First-principles data

1. A15 Nb3Ir, Re-on-Ir substitution, 1 of 8 replaced: r²SCAN (remark: doubtful) substitution energy 1.0 eV
2. Mg4Rh7As6 in Im-3m, #229, Zn-on-Mg substitution, 1 of 8 replaced: AM05 (remark: doubtful: it includes the strain energy of another functional's geometry) substitution energy 1.1 eV
3. Pt5Au in P4/mmm, #123, Al-on-Pt substitution (site 3 of 3), 1 of 20 replaced: r2SCAN+rVV10 substitution energy -2.9 eV
4. YAu2Ga2 in I4/mmm, #139, Li-on-Ga substitution, 1 of 10 replaced: r²SCAN substitution energy -0.2 eV
5. Y4Zn3In in R-3m, Pb substituting for In, 1 in 4: PET-OMAD-S (machine-learned potential) substitution energy -0.1 eV
6. VNiGa in P-6m2, Pb substituting for Ga, 1 in 12: GGA-PBEsol substitution energy 2.3 eV
7. PdNiGe in P4/nmm, #129, Mn-on-Ni substitution, 1 of 8 replaced: rev-vdW-DF2 (remark: doubtful: it includes the strain energy of another functional's geometry) substitution energy 1.1 eV
8. La4CuO7 in C2/m, #12, Ba-on-La substitution (8-fold site), 1 of 12 replaced: PET-MAD-S 1.6 (machine-learned potential) substitution energy 3.1 eV